Compound; Case; Theory; IAO charge on Rh [e]; Average intrinsic atomic orbital (IAO) charge per Cl ligand [e]; ⟨q_IAO⟩ of the H₂O ligands [e]; Partial charge on the most positive H atom from intrinsic atomic orbital analysis [e]
aqueous [RhCl4(H2O)2]⁻; octahedral, singlet; ωB97M-V/SMD//B3LYP-D4 with no outer waters; 1.02; -0.59; 0.16; 0.435